First-principles data

formula	system	method	remark	result
amorphous oxide of In and Ga in the atomic ratio 1:1	O atom (bonded to 1 In and 2 Ga; 2.60 Å from the defect) at interstitial H (charge -1; as H on metal; nearest metals In at 1.8 Å, In at 2.1 Å, In at 3.1 Å, Ga at 3.3 Å and Ga at 3.3 Å)	LAK on r²SCAN geometries	such values missed their lab check; a learned potential made the glass; usually not the lowest form at this charge; includes a lasting rearrangement of the glass	quadrupole coupling C_Q of ¹⁷O 5.03 MHz
amorphous In-Ga-Zn-O (In:Ga:Zn = 1:3:2)	O atom (bonded to 1 In and 2 Ga; 2.89 Å from the defect) at an O vacancy with one H 3.8 Å away (charge -1; as H on metal; the missing O was bonded to 3 Ga; the metals nearest to the vacant site are Ga at 1.4 Å, In at 2.1 Å, Zn at 2.4 Å, Ga at 3.3 Å and Ga at 3.4 Å)	r²SCAN	such values missed their lab check; a learned potential made the glass; metals trap two of the electrons, and in HSE06 such forms are almost never as stable as charge +1	quadrupole coupling C_Q of ¹⁷O -5.51 MHz; field-gradient asymmetry η 0.81
amorphous oxide of In and Ga in the atomic ratio 1:5	O atom (bonded to 3 Ga at 1.88 to 1.93 Å), defect-free, melt-quenched sample 5	r²SCAN	such values missed their lab check; a learned potential made the glass	quadrupole coupling C_Q of ¹⁷O 6.78 MHz; field-gradient asymmetry η 0.14
amorphous oxide of In and Zn in the atomic ratio 1:3	O atom (bonded to 1 In and 3 Zn; 3.56 Å from the defect) at an O vacancy (charge +2; the missing O was bonded to 1 In and 4 Zn; nearest metals Zn at 2.0 Å, Zn at 2.1 Å, Zn at 2.3 Å, In at 2.4 Å and Zn at 3.0 Å)	HSE06 on r²SCAN geometries	such values missed their lab check; a learned potential made the glass; includes a lasting rearrangement of the glass	quadrupole coupling C_Q of ¹⁷O 3.04 MHz
amorphous Ga-Zn oxide (Ga:Zn = 2:1)	O atom (bonded to 3 Ga; 2.86 Å from the defect) at an O vacancy with one H 2.6 Å away (charge -1; as H on metal; the missing O was bonded to 3 Ga; the metals nearest to the vacant site are Ga at 1.4 Å, Ga at 1.6 Å, Ga at 2.2 Å, Ga at 3.4 Å and Zn at 3.4 Å)	HSE06 on r²SCAN geometries	such values missed their lab check; a learned potential made the glass; metals trap two of the electrons	quadrupole coupling C_Q of ¹⁷O 5.71 MHz
amorphous In-Ga-Zn-O (In:Ga:Zn = 10:1:1)	O atom (bonded to 4 In; 3.70 Å from the defect) at interstitial H (charge -1; as a hydroxyl; nearest metals In at 2.7 Å, In at 2.8 Å, Zn at 2.9 Å, In at 3.2 Å and In at 3.3 Å)	LAK on r²SCAN geometries	such values missed their lab check; a learned potential made the glass; it may ionize in a larger cell; metals trap two of the electrons, and in HSE06 such forms are almost never as stable as charge +1	quadrupole coupling C_Q of ¹⁷O 2.02 MHz
amorphous In-Ga-Zn-O (In:Ga:Zn = 2:3:1)	O atom (bonded to 2 In and 2 Ga at 1.91 to 2.26 Å), defect-free, melt-quenched sample 4	r²SCAN	such values missed their lab check; a learned potential made the glass	quadrupole coupling C_Q of ¹⁷O 2.65 MHz; field-gradient asymmetry η 0.25
amorphous oxide of In and Zn in the atomic ratio 1:5	O atom (bonded to 4 Zn at 1.86 to 2.06 Å), defect-free, melt-quenched sample 5	r²SCAN	such values missed their lab check; a learned potential made the glass; the sign means little, as η is near 1	quadrupole coupling C_Q of ¹⁷O -1.80 MHz; field-gradient asymmetry η 0.99
amorphous In-Ga-Zn-O (In:Ga:Zn = 2:1:3)	O atom (bonded to 2 In and 1 Zn; 3.53 Å from the defect) at an O vacancy holding two H (charge 0; as two H on metals; the missing O was bonded to 4 In; nearest metals In at 2.2 Å, In at 2.3 Å, In at 2.4 Å, In at 2.8 Å and Zn at 3.0 Å)	HSE06 on r²SCAN geometries	such values missed their lab check; a learned potential made the glass	quadrupole coupling C_Q of ¹⁷O 4.12 MHz
amorphous oxide of In and Zn in the atomic ratio 1:2	O atom (bonded to 2 In and 2 Zn; 3.31 Å from the defect) at interstitial H (charge -1; as a hydroxyl; nearest metals Zn at 2.3 Å, In at 2.4 Å, Zn at 2.5 Å, Zn at 2.6 Å and In at 3.1 Å)	r²SCAN	such values missed their lab check; a learned potential made the glass; it may ionize in a larger cell; metals trap two of the electrons, and in HSE06 such forms are almost never as stable as charge +1; includes a lasting rearrangement of the glass	quadrupole coupling C_Q of ¹⁷O 2.60 MHz; field-gradient asymmetry η 0.73
amorphous In-Ga-Zn-O (In:Ga:Zn = 3:1:1)	O atom (bonded to 1 In, 1 Ga and 2 Zn at 1.87 to 2.30 Å), defect-free, melt-quenched sample 8	HSE06 on r²SCAN geometries	such values missed their lab check; a learned potential made the glass; the sign means little, as η is near 1	quadrupole coupling C_Q of ¹⁷O -2.01 MHz
amorphous In-Ga-Zn-O (In:Ga:Zn = 5:1:6)	O atom (bonded to 4 In; 3.80 Å from the defect) at an O vacancy with one H 2.0 Å away (charge -1; as H on metal; the missing O was bonded to 1 In, 1 Ga and 1 Zn; the metals nearest to the vacant site are Zn at 1.6 Å, Ga at 1.7 Å, In at 2.3 Å, Zn at 3.4 Å and In at 3.4 Å)	LAK on r²SCAN geometries	such values missed their lab check; a learned potential made the glass; it may ionize in a larger cell; metals trap two of the electrons, and in HSE06 such forms are almost never as stable as charge +1	quadrupole coupling C_Q of ¹⁷O 1.84 MHz
amorphous oxide of In and Ga in the atomic ratio 1:2	O atom (bonded to 1 In and 3 Ga at 1.86 to 2.45 Å), defect-free, melt-quenched sample 5	r²SCAN	such values missed their lab check; a learned potential made the glass; the sign means little, as η is near 1	quadrupole coupling C_Q of ¹⁷O -2.58 MHz; field-gradient asymmetry η 0.90
low-density non-crystalline InGaZnO4 (mass density 4.75 g/cm³)	O atom (bonded to 1 In and 2 Zn; 3.10 Å from the defect) at an O vacancy with one H 3.0 Å away (charge -1; as H on metal; the missing O was bonded to 2 In and 1 Zn; the metals nearest to the vacant site are In at 1.4 Å, In at 2.4 Å, Zn at 2.6 Å, Ga at 3.1 Å and In at 3.7 Å)	LAK on r²SCAN geometries	such values missed their lab check; a learned potential made the glass; metals trap two of the electrons, and in HSE06 such forms are almost never as stable as charge +1	quadrupole coupling C_Q of ¹⁷O 4.43 MHz
amorphous In-Ga-Zn-O (In:Ga:Zn = 1:2:1)	O atom (neighbours Zn at 1.94 Å (which has 4 O), Ga at 1.99 Å (4 O), In at 2.10 Å (4 O), Zn at 2.11 Å (5 O); 2.41 Å from the defect) at an O vacancy (charge +2; the missing O was bonded to 1 In, 1 Ga and 1 Zn; nearest metals Zn at 2.5 Å, In at 2.8 Å, Ga at 2.9 Å, Ga at 3.2 Å and Zn at 3.3 Å)	HSE06 on r²SCAN geometries	such values missed their lab check; a learned potential made the glass; the sign means little, as η is near 1	quadrupole coupling C_Q of ¹⁷O -1.97 MHz; field-gradient asymmetry η 0.97
amorphous oxide of In and Zn in the atomic ratio 2:1	O atom (bonded to 5 In; to 4 In without the defect; 3.37 Å from the defect) at interstitial H (charge +1; as a hydroxyl; nearest metals In at 2.6 Å, In at 2.7 Å, In at 3.0 Å, In at 3.1 Å and In at 3.1 Å)	LAK on r²SCAN geometries	such values missed their lab check; a learned potential made the glass; includes a lasting rearrangement of the glass	quadrupole coupling C_Q of ¹⁷O 1.07 MHz
amorphous oxide of Ga and Zn in the atomic ratio 1:2	O atom (bonded to 2 Ga and 1 Zn; 3.68 Å from the defect) at interstitial H (charge -1; as a hydroxyl; nearest metals Zn at 2.4 Å, Ga at 2.6 Å, Zn at 2.6 Å, Ga at 2.6 Å and Zn at 3.0 Å)	LAK on r²SCAN geometries	such values missed their lab check; a learned potential made the glass; metals trap two of the electrons, and in HSE06 such forms are almost never as stable as charge +1	quadrupole coupling C_Q of ¹⁷O -3.66 MHz
amorphous oxide of In and Zn in the atomic ratio 5:1	O atom (bonded to 3 In and 1 Zn at 2.06 to 2.30 Å), defect-free, melt-quenched sample 7	r²SCAN	such values missed their lab check; a learned potential made the glass	quadrupole coupling C_Q of ¹⁷O -1.62 MHz; field-gradient asymmetry η 0.89
amorphous In-Ga-Zn-O (In:Ga:Zn = 2:1:2)	O atom (bonded to 2 In, 1 Ga and 1 Zn; 2.76 Å from the defect) at an O vacancy holding two H (charge +2; as one H on metal and a hydroxyl; the missing O was bonded to 1 In, 1 Ga and 1 Zn; nearest metals Ga at 1.7 Å, In at 2.3 Å, Zn at 2.4 Å, In at 3.3 Å and Zn at 3.4 Å)	HSE06 on r²SCAN geometries	such values missed their lab check; a learned potential made the glass	quadrupole coupling C_Q of ¹⁷O 4.57 MHz
amorphous In-Ga-Zn-O (In:Ga:Zn = 1:3:6)	O atom (neighbours Ga at 1.84 Å (which has 4 O), Zn at 1.94 Å (4 O), Zn at 1.98 Å (3 O), Zn at 2.30 Å (4 O); 2.55 Å from the defect) at interstitial H (charge -1; as H on metal; nearest metals Zn at 1.7 Å, Zn at 1.7 Å, Ga at 2.9 Å, Zn at 3.1 Å and Ga at 3.4 Å)	LAK on r²SCAN geometries	such values missed their lab check; a learned potential made the glass; usually not the lowest form at this charge	quadrupole coupling C_Q of ¹⁷O -3.00 MHz; field-gradient asymmetry η 0.84
amorphous oxide of In and Zn in the atomic ratio 1:1	O atom (bonded to 3 In and 1 Zn; 2.89 Å from the defect) at interstitial H (charge -1; as H on metal; nearest metals Zn at 1.6 Å, Zn at 1.6 Å, In at 2.9 Å, In at 2.9 Å and In at 3.2 Å)	LAK on r²SCAN geometries	such values missed their lab check; a learned potential made the glass; usually not the lowest form at this charge; includes a lasting rearrangement of the glass	quadrupole coupling C_Q of ¹⁷O 1.58 MHz
amorphous In-Ga-Zn-O (In:Ga:Zn = 5:1:3)	O atom (bonded to 3 In; to 4 In without the defect; 1.54 Å from the defect) at an O vacancy holding two H (charge +2; as one H on metal and a hydroxyl; the missing O was bonded to 2 In and 2 Zn; nearest metals In at 1.9 Å, Zn at 2.1 Å, Zn at 2.2 Å, In at 2.6 Å and Zn at 3.7 Å)	LAK on r²SCAN geometries	such values missed their lab check; a learned potential made the glass	quadrupole coupling C_Q of ¹⁷O -3.74 MHz
In2O3 with an amorphous structure	O atom (bonded to 4 In; 3.66 Å from the defect) at interstitial H (charge -1; as a hydroxyl; nearest metals In at 2.3 Å, In at 2.7 Å, In at 2.7 Å, In at 2.8 Å and In at 3.1 Å)	LAK on r²SCAN geometries	such values missed their lab check; a learned potential made the glass; it may ionize in a larger cell; metals trap two of the electrons, and in HSE06 such forms are almost never as stable as charge +1; includes a lasting rearrangement of the glass	quadrupole coupling C_Q of ¹⁷O -2.82 MHz
amorphous oxide of In and Ga in the atomic ratio 2:1	O atom (bonded to 2 In and 1 Ga; 2.90 Å from the defect) at interstitial H (charge -1; as a hydroxyl; nearest metals In at 2.1 Å, In at 2.4 Å, In at 2.4 Å, In at 2.7 Å and In at 2.8 Å)	r²SCAN	such values missed their lab check; a learned potential made the glass; the structure isn't a minimum in HSE06; it may ionize in a larger cell; metals trap two of the electrons, and in HSE06 such forms are almost never as stable as charge +1	quadrupole coupling C_Q of ¹⁷O 3.98 MHz; field-gradient asymmetry η 0.38